DFT results

Compound & Case & Functional & Remark & Mean distance from P to 2 P neighbours (for the defect's P with the shorter distance to its nearest P, 64-site cell, one k-point) [Å] & Mean distance from P to 3 P neighbours (for the defect's P with the longer distance to its nearest P, 64-site cell, one k-point) [Å] \\
\hline
indium phosphide InP & antisite P on the In sublattice complexed with antisite P on the In sublattice (P$_{\mathrm{In}}$–P$_{\mathrm{In}}$), q = 0, point group C1 & HSE06 at r2SCAN's lattice & further local modes may be missing & 2.210 & 2.278 \\